Q: What does scalar-relativistic r²SCAN give for the isolated neutral Ne–Ru diatomic system (lowest-energy spin-unrestricted solution found)?
A: The N↑ − N↓ at 1.2 Å separation is 2, the N↑ − N↓ at 1.3 Å separation is 2, the N↑ − N↓ at 1.4 Å separation is 2, the N↑ − N↓ at 1.5 Å separation is 2, the N↑ − N↓ at 1.6 Å separation is 2 and the N↑ − N↓ at 1.8 Å separation is 4.

Q: What does HSE06-D3(BJ)//r²SCAN+rVV10 give for the reaction MoO2Cl2 → MoO2Cl* + Cl* (dissociative adsorption) on pristine GaN(101̄0) surface (surface cell area 0.99 nm²) (remark: not checked against measurements)?
A: The ΔE_rxn from the separated reactants to the product is -3.68 eV.

Task: estimate the r²SCAN+rVV10 result for initially bare monoclinic HfO2(-111), after adsorbing 0.8 HCl per nm² (1.31 nm² cell) (remark: from a provisional projection).
Answer: baseline mean ICOHP per surviving Hf–O back bond, prior to modification, surface Hf that goes on to bond 1 added Cl -4.89 eV and back-bond strength as mean ICOHP after modification, intact Hf–O bonds of surface Hf bonded to 1 added Cl -4.28 eV

Task: estimate the ωB97M-V//ωB97X-D3(BJ) result for the gas-phase dissociative ionization e⁻ + GaCl(OH2) → Ga(OH2) + Cl⁺ + 2 e⁻ (remark: not checked against measurements).
Answer: Eth (thermochemical, 0 K) 17.86 eV

Task: estimate the r²SCAN+rVV10 result for Si-doped layered hexagonal GaN with charge-compensating cation vacancies (Si on 18.8%, vacancies on 6.25% of cation sites), layers held flat (unstressed, disorder represented by a single Ga₃₆Si₉N₄₈ quasirandom cell).
Answer: effective coordination number around Ga 3.6, mean bond distance of Ga to its bonded neighbours 1.927 Å, effective coordination number around Si 3.8, mean bond distance of Si to its bonded neighbours 1.765 Å, effective coordination number around N 3.3 and mean bond distance of N to its bonded neighbours 1.879 Å

Task: estimate the DFT (r2SCAN) result for H at the Σ13 (314̄0)[0001] symmetric tilt grain boundary in hcp Ru (0.83 nm² per solute atom) (remark: only its sign was checked against measurements; the host has moments that may be an artifact).
Answer: effect of solute on work of separation, per solute atom, Rice-Wang (positive = cohesion-enhancing, negative = embrittling), ground-state solute site on either fracture surface -0.74 eV and W_sep(segregated) − W_sep(clean), solute at the lowest-energy site on either fracture surface -0.14 J/m^2

Task: estimate the DFT (LDA) result for oxygen-deficient Sc-doped rutile TiO₂ (2 Ti-site Sc and 1 O vacancy in 8 f.u.) (Imm2 configuration, lowest in energy of those found, (001) film with biaxial strain η = -2%, axes in the ideal rutile setting, b ≥ a) (remark: the same calculation in r2SCAN+rVV10 missed its lab check; r2SCAN+rVV10 missed a lab check of how strain shifts anatase's soft mode; undoped rutile TiO2 comes out much too soft).
Answer: soft phonon frequency for polarization along a 220 cm^-1, soft-mode frequency (E ∥ b) 220 cm^-1, soft-mode frequency ωs in the c direction 273 cm^-1, a-axis soft-mode contribution normalized to the a-axis ionic dielectric constant 0.16, fraction of the b-axis ionic permittivity due to the soft mode 0.16 and soft-mode fraction of the ionic dielectric constant along c 0.42

Q: What does RPBE//rev-vdW-DF2 give for SiH₂OCH(CH₃)₂(ads) → CH₃CH(CH₃)O(ads) + SiH₂(ads) on C54-phase TiSi₂(111) with Si termination (remark: not checked against measurements)?
A: The reaction energy E_rxn, non-interacting separate adsorbates is 0.28 eV.

Task: estimate the ωB97M-V/SMD//B3LYP-D4 result for the aqueous oxidation of the Si-H bond of Si(OH)-H on an edge of a ten-atom cage cut from silicon and capped with H, as on a (100) face (a cluster model of silicon) by peracetic acid (1 M etchant, +3 explicit H2O, multi-step oxidation) (remark: this method missed its lab check).
Answer: Gibbs energy change ΔG for forming the prereaction complex from the separated reactants at 25 °C 16.4 kJ mol⁻¹, relative Gibbs free energy of TS1 (Si-O bond forming and 3 H transfers, 25 °C, separated reactants set to zero) 69.7 kJ mol⁻¹, relative Gibbs energy of the intermediate adduct (25 °C, separated reactants taken as zero) 33.9 kJ mol⁻¹, Gibbs energy of the second transition state relative to the separated reactants (H-O forms, Si-H breaks, O-O breaks and 3 H transfers, 25 °C) 96.2 kJ/mol and relative Gibbs energy of the post-reaction complex (25 °C, separated reactants as zero) -424.0 kJ mol⁻¹

Q: What does r²SCAN with a full core hole give for an O atom (neighbours Ga at 1.84 Å (which has 5 O), Ga at 1.85 Å (4 O), In at 2.21 Å (5 O)) in amorphous oxide with a metal composition of In:Ga:Zn = 1:3:2 (defect-free melt-quenched model 2, after rearrangement to a lower-energy configuration, 1 eV broadening, energies calibrated against the measured peak of ZnO) (remark: not checked against measurements; a learned potential made the glass)?
A: The O K-edge absorption cross section at the 1st of 4 peaks is 1.02 Mb, the absolute height of the 2nd of 4 peaks in the oxygen K-edge absorption spectrum is 0.89 Mb, the O K-edge XANES intensity at the top of peak 3 of 4 (as a cross section) is 0.61 Mb and the O K-edge absorption cross section at the 4th of 4 peaks is 0.44 Mb.

Task: estimate the DFT (r2SCAN) result for a Mn_{Ge} center in rutile GeO₂ (most stable configuration of each charge state) (remark: the supercell may bias an open shell's anisotropy; not checked against measurements).
Answer: strain derivative of the formation energy in charge state 0 under tensile biaxial strain in the (001) plane 9 meV/% and dE_f/dε (uniaxial stress ∥ [100], tensile ε > 0, q = 0) 2 meV/%

Q: What does r²SCAN+rVV10 give for the reaction SiH4(g) → SiH3* + H* (dissociative adsorption) at two neighbouring atoms of a step's edge (bare Si and bare Si) on otherwise H-covered 4H-SiC(000-1) with bilayer steps (2.62 nm² cell) (remark: a structure isn't fully relaxed; its electronic state is in doubt)?
A: The change in activation energy on including ZPE, with the adsorbed state as the initial state is -0.02 eV, the zero-point vibrational energy (ZPVE) correction to the TS energy, relative to the separated reactants is 0.01 eV, the zero-point energy correction to the adsorption energy before reaction is 0.04 eV and the ZPE correction to the reaction energy, separated reactants → product is 0.10 eV.

Q: What does DFT (r2SCAN) give for Ru substituted at the Zr position in non-crystalline Ru₅₀Zr₅₀ (averaged over sites) (remark: not checked against measurements; a learned potential made the glass; only 1 site gave a value)?
A: The site-substitution energy against elemental bulk Ru and Zr is 1.95 eV.

Task: estimate the DFT-PBEsol result for Sc-doped anatase TiO₂ with 2 Sc on the Ti sublattice and 2 H at interstitial sites per 8 f.u. (most stable configuration found, cell and ions fully relaxed, P1̄ symmetry) (remark: not checked against measurements).
Answer: lowest Γ-point optical phonon frequency (26-atom cell, no LO-TO splitting) 69 cm^-1 and highest Γ-point optical phonon frequency (26-atom cell, without LO-TO splitting) 3360 cm^-1

Q: What does transition-state theory on HSE06-D3(BJ)//r²SCAN+rVV10 give for methoxo(methyl)bis(methylcyclopentadienyl)hafnium adsorbed on OH-terminated amorphous Al₂O₃ (7.2 OH nm⁻²) (2.22 nm² surface unit cell) (remark: not checked against measurements; includes a rearrangement of the surface; one patch of a glass that a learned potential made; the slab has a lower form)?
A: The Arrhenius activation energy for molecular desorption (250 °C) is 1.36 eV, the log10 of the rate constant for non-dissociative desorption in s⁻¹ at 150 °C is 6.4, the log10 of the rate constant for non-dissociative desorption in s⁻¹ at 250 °C is 9.6, the log10 of the rate constant for non-dissociative desorption in s⁻¹ at 350 °C is 11.6 and the log10 of the rate constant for non-dissociative desorption in s⁻¹ at 450 °C is 13.1.

Q: What does r²SCAN+rVV10//rev-vdW-DF2 give for the process MoO(NH)(a) → Mo(OH)N(a) on a β-Mo₂N(001) slab terminated by Mo/N (remark: the same calculation in rev-vdW-DF2 missed its lab check)?
A: The transition-state energy relative to the adsorbed reactant is 2.86 eV.